Computed values

## Fe8 Mn1 (space group I4/mmm, No. 139)
r2SCAN meta-GGA results
elongation ratio of the Wulff shape: 1.01
equilibrium morphology flatness: 1
fractional area of the dominant set of symmetry-equivalent faces on the Wulff polyhedron: 23 %
average surface energy of the equilibrium crystal shape: 2.378 J/m2
E_f of a 5 nm nanoparticle: 0.265 eV atom⁻¹
particle sphericity from the Wulff construction: 0.97

## Nb2AlC MAX phase (space group P63/mmc, No. 194)
r2SCAN meta-GGA results
elongation ratio of the Wulff shape: 1.18
equilibrium morphology flatness: 1
fractional area of the dominant set of symmetry-equivalent faces on the Wulff polyhedron: 45 %
average surface energy of the equilibrium crystal shape: 2.39 J/m2
E_f of a 5 nm nanoparticle: -0.319 eV atom⁻¹
particle sphericity from the Wulff construction: 0.94

## Co2 Ge1 Mn1 (space group Fm-3m, No. 225)
r2SCAN meta-GGA results
elongation ratio of the Wulff shape: 1
equilibrium morphology flatness: 1
average surface energy of the equilibrium crystal shape: 2.125 J/m2
E_f of a 5 nm nanoparticle: -0.078 eV atom⁻¹
particle sphericity from the Wulff construction: 0.94

## BaAg2Sb2 (space group P4/nmm)
r²SCAN+rVV10 results
elongation ratio of the Wulff shape: 1.09
equilibrium morphology flatness: 1
fractional area of the dominant set of symmetry-equivalent faces on the Wulff polyhedron: 44 %
average surface energy of the equilibrium crystal shape: 0.716 J/m2
E_f of a 5 nm nanoparticle: -0.425 eV atom⁻¹
particle sphericity from the Wulff construction: 0.95

## ScPtIn (space group P-62m)
r²SCAN+rVV10 results
elongation ratio of the Wulff shape: 1
equilibrium morphology flatness: 1.16
fractional area of the dominant set of symmetry-equivalent faces on the Wulff polyhedron: 41 %
average surface energy of the equilibrium crystal shape: 1.57 J/m2
E_f of a 5 nm nanoparticle: -0.789 eV atom⁻¹
particle sphericity from the Wulff construction: 0.97

## CrB-type scandium monosilicide
r²SCAN+rVV10 results
elongation ratio of the Wulff shape: 1.11
equilibrium morphology flatness: 1.03
fractional area of the dominant set of symmetry-equivalent faces on the Wulff polyhedron: 59 %
average surface energy of the equilibrium crystal shape: 1.499 J/m2
E_f of a 5 nm nanoparticle: -0.666 eV atom⁻¹
particle sphericity from the Wulff construction: 0.90

## Ce1 Hf7 O16 (space group P-1, No. 2)
r2SCAN meta-GGA results
elongation ratio of the Wulff shape: 1.06
equilibrium morphology flatness: 1.08
fractional area of the dominant set of symmetry-equivalent faces on the Wulff polyhedron: 26 %
average surface energy of the equilibrium crystal shape: 1.26 J/m2
E_f of a 5 nm nanoparticle: -3.632 eV atom⁻¹
particle sphericity from the Wulff construction: 0.894

## Ca1 P2 Zn2 (space group P-3m1, No. 164)
r2SCAN meta-GGA results
elongation ratio of the Wulff shape: 1
equilibrium morphology flatness: 1.065
fractional area of the dominant set of symmetry-equivalent faces on the Wulff polyhedron: 82 %
average surface energy of the equilibrium crystal shape: 0.56 J/m2
E_f of a 5 nm nanoparticle: -0.753 eV atom⁻¹
particle sphericity from the Wulff construction: 0.84

## zinc tetraphosphide (space group P41212, No. 92)
r²SCAN+rVV10 results
elongation ratio of the Wulff shape: 1.092
equilibrium morphology flatness: 1
fractional area of the dominant set of symmetry-equivalent faces on the Wulff polyhedron: 40 %
average surface energy of the equilibrium crystal shape: 0.80 J/m2
E_f of a 5 nm nanoparticle: -0.036 eV atom⁻¹
particle sphericity from the Wulff construction: 0.94

## Ta4CN (space group C2/m)
r2SCAN meta-GGA results
elongation ratio of the Wulff shape: 1.12
equilibrium morphology flatness: 1.008
average surface energy of the equilibrium crystal shape: 2.43 J/m2
E_f of a 5 nm nanoparticle: -0.537 eV atom⁻¹
particle sphericity from the Wulff construction: 0.86

## SnGe (space group F-43m)
r²SCAN+rVV10 results
elongation ratio of the Wulff shape: 1
equilibrium morphology flatness: 1
average surface energy of the equilibrium crystal shape: 0.984 J/m2
E_f of a 5 nm nanoparticle: 0.242 eV atom⁻¹
particle sphericity from the Wulff construction: 0.98

## NbS3-HP (space group P21/m)
r²SCAN+rVV10 results
elongation ratio of the Wulff shape: 2.2
equilibrium morphology flatness: 2.21
fractional area of the dominant set of symmetry-equivalent faces on the Wulff polyhedron: 54 %
average surface energy of the equilibrium crystal shape: 0.37 J/m2
E_f of a 5 nm nanoparticle: -0.900 eV atom⁻¹
particle sphericity from the Wulff construction: 0.71

## Co1 Fe1 V2 Zr2 (space group Amm2, No. 38)
r2SCAN meta-GGA results
elongation ratio of the Wulff shape: 1.02
equilibrium morphology flatness: 1.05
average surface energy of the equilibrium crystal shape: 2.20 J/m2
E_f of a 5 nm nanoparticle: 0.158 eV atom⁻¹
particle sphericity from the Wulff construction: 0.96

## Hf5 Si3 (space group P63/mcm, No. 193)
r2SCAN meta-GGA results
elongation ratio of the Wulff shape: 1
equilibrium morphology flatness: 1.14
fractional area of the dominant set of symmetry-equivalent faces on the Wulff polyhedron: 33.3 %
average surface energy of the equilibrium crystal shape: 2.12 J/m2
E_f of a 5 nm nanoparticle: -0.484 eV atom⁻¹
particle sphericity from the Wulff construction: 0.96

## Fe1 Ti4 Zn1 (space group P4/mmm, No. 123)
r2SCAN meta-GGA results
elongation ratio of the Wulff shape: 1
equilibrium morphology flatness: 1.21
fractional area of the dominant set of symmetry-equivalent faces on the Wulff polyhedron: 24.3 %
average surface energy of the equilibrium crystal shape: 2.15 J/m2
E_f of a 5 nm nanoparticle: 0.108 eV atom⁻¹
particle sphericity from the Wulff construction: 0.96

## Cd2 Hg1 Mg1 Te4 (space group I-4, No. 82)
r²SCAN+rVV10 results
elongation ratio of the Wulff shape: 1
equilibrium morphology flatness: 1.13
fractional area of the dominant set of symmetry-equivalent faces on the Wulff polyhedron: 53 %
average surface energy of the equilibrium crystal shape: 0.36 J/m2
E_f of a 5 nm nanoparticle: -0.446 eV atom⁻¹
particle sphericity from the Wulff construction: 0.91